Hf1 In2 O7 Si1 (Cm) by HSE06+BSE => n_BSE(589 nm) 1.972